First-principles data

AgCd2AlTe4 (No. 121) by Boltzmann equation in r²SCAN → proportion of the phonon thermal conductivity due to interband tunnelling at room temperature in r2SCAN 3.54 %, ratio of maximum to minimum directional lattice thermal conductivity at room temperature from the Boltzmann transport equation with the r2SCAN functional 1.02, κ_lat along the lowest-conductivity axis (T = 300 K, BTE, r²SCAN) 2.30 W/(m·K), average frequency-normalised phonon broadening at room temperature at the r2SCAN level 2.5 %, mean κ_lat at room temperature obtained by solving the phonon Boltzmann equation with r2SCAN force constants 2.32 W/(m·K)
BaSi2-type SrGe2 by Boltzmann equation in r²SCAN → proportion of the phonon thermal conductivity due to interband tunnelling at room temperature in r2SCAN 11.73 %, ratio of maximum to minimum directional lattice thermal conductivity at room temperature from the Boltzmann transport equation with the r2SCAN functional 1.25, κ_lat along the lowest-conductivity axis (T = 300 K, BTE, r²SCAN) 0.99 W/(m·K), average frequency-normalised phonon broadening at room temperature at the r2SCAN level 2.3 %, mean κ_lat at room temperature obtained by solving the phonon Boltzmann equation with r2SCAN force constants 1.12 W/(m·K)
Ag2In2SeS3 (No. 5) by Boltzmann equation in r²SCAN → proportion of the phonon thermal conductivity due to interband tunnelling at room temperature in r2SCAN 12.69 %, ratio of maximum to minimum directional lattice thermal conductivity at room temperature from the Boltzmann transport equation with the r2SCAN functional 1.43, κ_lat along the lowest-conductivity axis (T = 300 K, BTE, r²SCAN) 0.69 W/(m·K), average frequency-normalised phonon broadening at room temperature at the r2SCAN level 4.0 %, mean κ_lat at room temperature obtained by solving the phonon Boltzmann equation with r2SCAN force constants 0.81 W/(m·K)
SrMnSbF (P4/nmm) by Boltzmann equation in r²SCAN → proportion of the phonon thermal conductivity due to interband tunnelling at room temperature in r2SCAN 2.31 %, average frequency-normalised phonon broadening at room temperature at the r2SCAN level 1.8 %
Zn3Ga2O6 (No. 160) by Boltzmann equation in r²SCAN → proportion of the phonon thermal conductivity due to interband tunnelling at room temperature in r2SCAN 3.38 %, ratio of maximum to minimum directional lattice thermal conductivity at room temperature from the Boltzmann transport equation with the r2SCAN functional 1.17, κ_lat along the lowest-conductivity axis (T = 300 K, BTE, r²SCAN) 9.34 W/(m·K), average frequency-normalised phonon broadening at room temperature at the r2SCAN level 2.8 %, mean κ_lat at room temperature obtained by solving the phonon Boltzmann equation with r2SCAN force constants 10.42 W/(m·K)
Ba6ZrO8 (No. 225) by Boltzmann equation in r²SCAN → proportion of the phonon thermal conductivity due to interband tunnelling at room temperature in r2SCAN 21.29 %, ratio of maximum to minimum directional lattice thermal conductivity at room temperature from the Boltzmann transport equation with the r2SCAN functional 1.00, κ_lat along the lowest-conductivity axis (T = 300 K, BTE, r²SCAN) 1.80 W/(m·K), average frequency-normalised phonon broadening at room temperature at the r2SCAN level 6.3 %, mean κ_lat at room temperature obtained by solving the phonon Boltzmann equation with r2SCAN force constants 1.80 W/(m·K)
CuCd2GaS4 (Cm) by Boltzmann equation in r²SCAN → proportion of the phonon thermal conductivity due to interband tunnelling at room temperature in r2SCAN 4.93 %, ratio of maximum to minimum directional lattice thermal conductivity at room temperature from the Boltzmann transport equation with the r2SCAN functional 1.61, κ_lat along the lowest-conductivity axis (T = 300 K, BTE, r²SCAN) 1.89 W/(m·K), average frequency-normalised phonon broadening at room temperature at the r2SCAN level 4.3 %, mean κ_lat at room temperature obtained by solving the phonon Boltzmann equation with r2SCAN force constants 2.47 W/(m·K)
LuScO3 (No. 185) by Boltzmann equation in r²SCAN → proportion of the phonon thermal conductivity due to interband tunnelling at room temperature in r2SCAN 7.40 %, ratio of maximum to minimum directional lattice thermal conductivity at room temperature from the Boltzmann transport equation with the r2SCAN functional 1.17, κ_lat along the lowest-conductivity axis (T = 300 K, BTE, r²SCAN) 8.13 W/(m·K), average frequency-normalised phonon broadening at room temperature at the r2SCAN level 2.0 %, mean κ_lat at room temperature obtained by solving the phonon Boltzmann equation with r2SCAN force constants 9.04 W/(m·K) [measured: LuScO3 (cubic sesquioxide, Ia-3): thermal conductivity = 3.9 W/(m K) (single crystal, undoped)]
Zn4Sn2O7(O3) (No. 44) by Boltzmann equation in r²SCAN → proportion of the phonon thermal conductivity due to interband tunnelling at room temperature in r2SCAN 13.86 %, ratio of maximum to minimum directional lattice thermal conductivity at room temperature from the Boltzmann transport equation with the r2SCAN functional 1.35, κ_lat along the lowest-conductivity axis (T = 300 K, BTE, r²SCAN) 1.99 W/(m·K), average frequency-normalised phonon broadening at room temperature at the r2SCAN level 3.4 %, mean κ_lat at room temperature obtained by solving the phonon Boltzmann equation with r2SCAN force constants 2.32 W/(m·K)
ScInO3 (No. 185) by Boltzmann equation in r²SCAN → proportion of the phonon thermal conductivity due to interband tunnelling at room temperature in r2SCAN 24.97 %, ratio of maximum to minimum directional lattice thermal conductivity at room temperature from the Boltzmann transport equation with the r2SCAN functional 1.63, κ_lat along the lowest-conductivity axis (T = 300 K, BTE, r²SCAN) 2.25 W/(m·K), average frequency-normalised phonon broadening at room temperature at the r2SCAN level 5.1 %, mean κ_lat at room temperature obtained by solving the phonon Boltzmann equation with r2SCAN force constants 2.72 W/(m·K)
Cu2ZnSiTe2Se2 (No. 5) by Boltzmann equation in r²SCAN → proportion of the phonon thermal conductivity due to interband tunnelling at room temperature in r2SCAN 1.43 %, ratio of maximum to minimum directional lattice thermal conductivity at room temperature from the Boltzmann transport equation with the r2SCAN functional 1.17, κ_lat along the lowest-conductivity axis (T = 300 K, BTE, r²SCAN) 5.19 W/(m·K), average frequency-normalised phonon broadening at room temperature at the r2SCAN level 1.7 %, mean κ_lat at room temperature obtained by solving the phonon Boltzmann equation with r2SCAN force constants 5.75 W/(m·K)
Ga2MoO6 (No. 136) by Boltzmann equation in r²SCAN → proportion of the phonon thermal conductivity due to interband tunnelling at room temperature in r2SCAN 21.28 %, ratio of maximum to minimum directional lattice thermal conductivity at room temperature from the Boltzmann transport equation with the r2SCAN functional 1.16, κ_lat along the lowest-conductivity axis (T = 300 K, BTE, r²SCAN) 4.21 W/(m·K), average frequency-normalised phonon broadening at room temperature at the r2SCAN level 6.0 %, mean κ_lat at room temperature obtained by solving the phonon Boltzmann equation with r2SCAN force constants 4.67 W/(m·K)
MnTi3Se6 (No. 148) by Boltzmann equation in r²SCAN → proportion of the phonon thermal conductivity due to interband tunnelling at room temperature in r2SCAN 10.05 %, average frequency-normalised phonon broadening at room temperature at the r2SCAN level 3.3 %
Ca2ZrO4 (No. 55) by Boltzmann equation in r²SCAN → proportion of the phonon thermal conductivity due to interband tunnelling at room temperature in r2SCAN 5.11 %, ratio of maximum to minimum directional lattice thermal conductivity at room temperature from the Boltzmann transport equation with the r2SCAN functional 2.07, κ_lat along the lowest-conductivity axis (T = 300 K, BTE, r²SCAN) 6.44 W/(m·K), average frequency-normalised phonon broadening at room temperature at the r2SCAN level 2.0 %, mean κ_lat at room temperature obtained by solving the phonon Boltzmann equation with r2SCAN force constants 8.86 W/(m·K)
Ba2LuSbO6 (No. 225) by Boltzmann equation in r²SCAN → proportion of the phonon thermal conductivity due to interband tunnelling at room temperature in r2SCAN 4.78 %, ratio of maximum to minimum directional lattice thermal conductivity at room temperature from the Boltzmann transport equation with the r2SCAN functional 1.00, κ_lat along the lowest-conductivity axis (T = 300 K, BTE, r²SCAN) 5.67 W/(m·K), average frequency-normalised phonon broadening at room temperature at the r2SCAN level 1.9 %, mean κ_lat at room temperature obtained by solving the phonon Boltzmann equation with r2SCAN force constants 5.67 W/(m·K)
BaZn2O3 (No. 71) by Boltzmann equation in r²SCAN → proportion of the phonon thermal conductivity due to interband tunnelling at room temperature in r2SCAN 9.83 %, ratio of maximum to minimum directional lattice thermal conductivity at room temperature from the Boltzmann transport equation with the r2SCAN functional 1.10, κ_lat along the lowest-conductivity axis (T = 300 K, BTE, r²SCAN) 3.94 W/(m·K), average frequency-normalised phonon broadening at room temperature at the r2SCAN level 4.8 %, mean κ_lat at room temperature obtained by solving the phonon Boltzmann equation with r2SCAN force constants 4.09 W/(m·K)
Ca3(BO3)As (No. 194) by Boltzmann equation in r²SCAN → proportion of the phonon thermal conductivity due to interband tunnelling at room temperature in r2SCAN 8.60 %, ratio of maximum to minimum directional lattice thermal conductivity at room temperature from the Boltzmann transport equation with the r2SCAN functional 1.11, κ_lat along the lowest-conductivity axis (T = 300 K, BTE, r²SCAN) 3.05 W/(m·K), average frequency-normalised phonon broadening at room temperature at the r2SCAN level 2.7 %, mean κ_lat at room temperature obtained by solving the phonon Boltzmann equation with r2SCAN force constants 3.16 W/(m·K)
spinel Na2WO4 by Boltzmann equation in r²SCAN → proportion of the phonon thermal conductivity due to interband tunnelling at room temperature in r2SCAN 12.63 %, ratio of maximum to minimum directional lattice thermal conductivity at room temperature from the Boltzmann transport equation with the r2SCAN functional 1.00, κ_lat along the lowest-conductivity axis (T = 300 K, BTE, r²SCAN) 2.43 W/(m·K), average frequency-normalised phonon broadening at room temperature at the r2SCAN level 3.0 %, mean κ_lat at room temperature obtained by solving the phonon Boltzmann equation with r2SCAN force constants 2.43 W/(m·K)
Mg2Sn2As3P (No. 5) by Boltzmann equation in r²SCAN → proportion of the phonon thermal conductivity due to interband tunnelling at room temperature in r2SCAN 0.48 %, ratio of maximum to minimum directional lattice thermal conductivity at room temperature from the Boltzmann transport equation with the r2SCAN functional 1.19, κ_lat along the lowest-conductivity axis (T = 300 K, BTE, r²SCAN) 11.93 W/(m·K), average frequency-normalised phonon broadening at room temperature at the r2SCAN level 0.8 %, mean κ_lat at room temperature obtained by solving the phonon Boltzmann equation with r2SCAN force constants 12.78 W/(m·K)
2H-CuAlO2 by Boltzmann equation in r²SCAN → proportion of the phonon thermal conductivity due to interband tunnelling at room temperature in r2SCAN 0.35 %, ratio of maximum to minimum directional lattice thermal conductivity at room temperature from the Boltzmann transport equation with the r2SCAN functional 1.41, κ_lat along the lowest-conductivity axis (T = 300 K, BTE, r²SCAN) 55.62 W/(m·K), average frequency-normalised phonon broadening at room temperature at the r2SCAN level 1.4 %, mean κ_lat at room temperature obtained by solving the phonon Boltzmann equation with r2SCAN force constants 63.29 W/(m·K) [measured: CuAlO2 (delafossite, R-3m): thermal conductivity = 3.5 W/(m K) (298 K)]
HgCd2O3 (R-3m) by Boltzmann equation in r²SCAN → proportion of the phonon thermal conductivity due to interband tunnelling at room temperature in r2SCAN 4.97 %, ratio of maximum to minimum directional lattice thermal conductivity at room temperature from the Boltzmann transport equation with the r2SCAN functional 1.36, κ_lat along the lowest-conductivity axis (T = 300 K, BTE, r²SCAN) 5.12 W/(m·K), average frequency-normalised phonon broadening at room temperature at the r2SCAN level 4.4 %, mean κ_lat at room temperature obtained by solving the phonon Boltzmann equation with r2SCAN force constants 5.74 W/(m·K)
Sr6ZrO8 (No. 225) by Boltzmann equation in r²SCAN → proportion of the phonon thermal conductivity due to interband tunnelling at room temperature in r2SCAN 7.66 %, ratio of maximum to minimum directional lattice thermal conductivity at room temperature from the Boltzmann transport equation with the r2SCAN functional 1.00, κ_lat along the lowest-conductivity axis (T = 300 K, BTE, r²SCAN) 4.79 W/(m·K), average frequency-normalised phonon broadening at room temperature at the r2SCAN level 2.9 %, mean κ_lat at room temperature obtained by solving the phonon Boltzmann equation with r2SCAN force constants 4.79 W/(m·K)
Cu2MgGeSeS3 (No. 8) by Boltzmann equation in r²SCAN → proportion of the phonon thermal conductivity due to interband tunnelling at room temperature in r2SCAN 2.60 %, ratio of maximum to minimum directional lattice thermal conductivity at room temperature from the Boltzmann transport equation with the r2SCAN functional 1.13, κ_lat along the lowest-conductivity axis (T = 300 K, BTE, r²SCAN) 5.08 W/(m·K), average frequency-normalised phonon broadening at room temperature at the r2SCAN level 2.9 %, mean κ_lat at room temperature obtained by solving the phonon Boltzmann equation with r2SCAN force constants 5.40 W/(m·K)
Mn3CrSe6 (No. 148) by Boltzmann equation in r²SCAN → proportion of the phonon thermal conductivity due to interband tunnelling at room temperature in r2SCAN 9.71 %, average frequency-normalised phonon broadening at room temperature at the r2SCAN level 2.7 %